Computed values

Formula & Symmetry & Case & Functional & Result \\
\hline
Nb & P6₃/mmc & substitutional Mo (Mo(Nb)) (16-fold site), 1 in every 36 substituted & r2SCAN & lattice parameter a 5.477 Å; lattice parameter c 8.619 Å; doped-site bond distance d_avg, averaged over the 16 nearest neighbours 3.193 Å; change in cell volume per atom -0.374 % \\
Ti₄SiN₃ & P6₃/mmc & - & r2SCAN & lattice parameter a 2.994 Å; lattice parameter c 22.53 Å \\